Calculated properties

Mg(0001)/Sb2Te3(0001) stack; r²SCAN+rVV10; minimum interfacial distance 2.89 Å; dipole potential step across the interface -0.402 eV
interface between Yb and Ga2AsSb(110); r²SCAN; interface energy E_int -2.01 J m⁻²